Simulation summary

| Crystal | Case | Functional | off-center displacement of Fe [Å] |
|---|---|---|---|
| B1 MgO | Fe substitutional on Mg (Fe<sub>Mg</sub>), q = +1, spin state 2S = 5 | r²SCAN | 0.00 |